Calculated properties

| Compound | Space group | System | Theory | Result |
|---|---|---|---|---|
| MgZn₇Se₈ | F4̄3m, cubic | Ptᵢ center, an ordered alloy | r²SCAN | platinum Bader net charge at a total defect charge of +1 -0.29 e; platinum Bader net charge at a total defect charge of 0 -0.44 e |
| hafnon (hafnium silicate) | - | Ptᵢ center | r²SCAN | platinum Bader net charge at a total defect charge of -4 -1.82 e |